DFT results

Calculations on tetragonal molybdenum disilicide (MoSi2) (I4/mmm, #139) (C11b structure, equibiaxial tension in the (100) plane, out-of-plane stress relaxed) with r2SCAN yield a d(Mo–Si) of the most stretched bond at biaxial strain ε = 0% of 2.621 Å, a d(Mo–Si) of the most stretched bond at biaxial strain ε = 0.8% of 2.644 Å, a d(Mo–Si) of the most stretched bond at biaxial strain ε = 2% of 2.679 Å, a d(Mo–Si) of the most stretched bond at biaxial strain ε = 4% of 2.740 Å, a d(Mo–Si) of the most stretched bond at biaxial strain ε = 6% of 2.805 Å and a d(Mo–Si) of the most stretched bond at biaxial strain ε = 8% of 2.872 Å.